Calculated properties

Crystal; Case; Theory; Remark; log10 k for the surface reaction of the adsorbed reactant (k in s⁻¹, 100 °C); log10 k for the surface reaction of the adsorbed reactant (k in s⁻¹, 200 °C); log10 k for the surface reaction of the adsorbed reactant (k in s⁻¹, 300 °C); log10 k for the surface reaction of the adsorbed reactant (k in s⁻¹, 400 °C)
bare amorphous InGaZnO4; reaction ZrCl4 → ZrCl3* + Cl* (dissociative adsorption), 1.16 nm² cell; transition-state theory on RPBE//r2SCAN+rVV10; "r2SCAN+rVV10 missed its lab check on barriers; one patch of a glass that a learned potential made"; 6.4; 7.6; 8.4; 8.9